Computed values

crystal  symmetry  case  method  net moment [μB per atom]
calcium yttrium chromium oxide (CaY2CrO6)  R-3, rhombohedral  -3% biaxial strain in the (0001) plane  AM05  0.20
Fe-Co-Pt compound Fe4Co3Pt  P4/mmm, tetragonal  -  DFT-PBEsol  2.12
Pd-Co compound PdCo3  P-6m2, hexagonal  -  DFT-PBE  1.38
Ta-Mn-Fe compound TaMnFe  Amm2, orthorhombic  -3% uniaxial strain along [100]  DFT-PBEsol  0.05